First-principles data

Formula; Space group; System; Functional; Remark; Surface energy [J/m²]
MnRu3(211); Pm-3m, no. 221; -; r2SCAN meta-GGA; -; 2.63
Hg2Cd3SeS4; I-4m2; (001) surface; r2SCAN+rVV10; -; 0.28
BaClF5; P21/m; (11-1) surface; r2SCAN meta-GGA; -; 0.19
ZnSn2Sb2(015); Imma, no. 74; -; r2SCAN+rVV10; -; 0.64
MgScZrN3(105); Imm2, no. 44; -; r2SCAN meta-GGA; -; 1.53
Cs3(TeO3)I; P3; (01-12) surface; r2SCAN meta-GGA; -; 0.13
Fe7Co3Al10(10-1); P2/m, no. 10; -; DFT (PBEsol); -; 2.45
NaFeAlH6; F-43m; (210) surface, no spin; r2SCAN meta-GGA; may be polar; 0.23
CsSrI3(010); Cmcm, no. 63; -; r2SCAN meta-GGA; -; 0.20
Nb3TeI6Br(01-12); P3m1, no. 156; -; r2SCAN+rVV10; -; 0.27
LiSi2N3(10-10); P61, no. 169; -; r2SCAN meta-GGA; -; 2.26
Na4Ba8IBr3O24(111); Pm-3m, no. 221; -; r2SCAN meta-GGA; -; 0.79
orthorhombic MnCoSi(210); Pnma, no. 62; -; r2SCAN meta-GGA; -; 2.12
Ta6AlBi(211); F4132, no. 210; -; r2SCAN meta-GGA; -; 1.96
CoPd5SiB(100); Pmc21, no. 26; -; r2SCAN meta-GGA; -; 1.69
LiGaBr4(10-3); P21/c, no. 14; -; r2SCAN+rVV10; perhaps lowered by a distortion; 0.17